Q: What does PBE0-D3(BJ)//ωB97X-D3(BJ) give for the vapor-phase ligand metathesis of WHCl5 with AlH3 giving WH2Cl4 and AlH2Cl (remark: not checked against measurements)?
A: The reaction enthalpy at 298 K is -126.8 kJ/mol.

Task: estimate the r2SCAN+rVV10 result for one Kr atom in glassy Sc2O3 (at one cell's bottleneck, in a ring of 4 Sc and 4 O atoms, centred 1.62 Å from the nearest atom of the undisturbed glass, closest contact Kr to O 2.41 Å, at the transition state) (remark: a learned potential made the glass; bonds of the glass change; a lower path may be missing).
Answer: Bader charge of Kr -0.02 e, largest displacement of an atom of the glass 1.06 Å and strain energy of the glass 3.01 eV

Q: What does r2SCAN+rVV10 on rev-vdW-DF2 geometries give for an ordered monolayer of the thiol C18H38S (R-SH → RS* + ½ H2, R = octadecyl) on clean (100) facet of ZrN (Γ = 3.18 molecules nm⁻², 1/cell) (remark: this kind of calculation missed its lab check; such changes were mostly too negative)?
A: The change in work function on coating is 0.99 eV.

Task: estimate the LAK on r2SCAN geometries result for Ce-doped InGaZnO4 (R3m, 11.1% of In sites substituted, 1.4×10²¹ cm⁻³) (Ga and Zn on separate crystal planes, periodically arranged neutral dopants, cell fixed to the undoped r2SCAN one, spin-orbit interaction omitted) (remark: not checked against measurements; dopant states pin the Fermi level, so the carrier count is an estimate).
Answer: mean energy of the third-lowest majority-spin Ce f level in the conduction band (above the valence band edge) 4.90 eV, bottom of the third-lowest majority-spin Ce f level in the conduction band (above the valence band edge) 4.88 eV, top of the third-lowest majority-spin Ce f level in the conduction band (above the valence band edge) 4.94 eV, filling of the third-lowest majority-spin Ce f level in the conduction band 0.0 % and share on Ce of the third-lowest majority-spin Ce f level in the conduction band 97 %

Q: What does r2SCAN+rVV10 give for the reaction Al-O + H2O → Al-OH + H-O of one molecule with one Al-O bond in amorphous LaAlO3 (at one 1.76 Å bond picked for a low transition state and for a low product, with the attacked Al bonded to 4 O, and the leaving O to 2 Al and 1 La at angles of 95° and 121° to the bond) (remark: barely checked against measurements; a learned potential made the glass; other bonds change too; probably about 0.2 eV too low, to judge by coupled cluster on molecules; the search is unsure in glasses with a metal; the attacked bond doesn't fully break; the energy may include a settling of the glass)?
A: The transition-state energy (relative to the free gas and the empty glass) is -0.33 eV.

Q: What does optB88-vdW//rev-vdW-DF2 give for the reaction Ru(cymene)(chd)* → Ru(cyclo[CH2CHCHCHCHCH])(cymene)* + H* on Ru(10-15) precovered with 0.6 cymene per nm² (1.69 nm² cell, chd: 1,3-cyclohexadiene, cymene: p-cymene) (remark: the same calculation in rev-vdW-DF2 missed its lab check on clean surfaces' barriers; the barrier may be far too high, as the path may not begin at the reactant's lowest pose; the layer rearranges into a higher form than its reference, and a lower one may exist; the search may have missed a lower arrangement of the layer)?
A: The energy of the transition state relative to the gas-phase reactant is -4.38 eV and the energy of the transition state less that on the clean surface, both relative to the gas is 0.97 eV.

Task: estimate the optB88-vdW//rev-vdW-DF2 result for Al/Ru-terminated RuAl(110) with adsorbed CHCCCH (remark: the same calculation in rev-vdW-DF2 missed its lab check).
Answer: adsorption energy (negative if bound) -3.83 eV and formation energy (against CH4(g) and H2(g)) 4.88 eV

Task: estimate the ωB97X-D3(BJ) result for the gas-phase abstraction MoCl4 + GeH3 → MoCl3 + GeH3Cl.
Answer: reaction entropy at 298 K and 1 bar 6.9 J/(mol K) and zero-point contribution to the reaction enthalpy 7.9 kJ/mol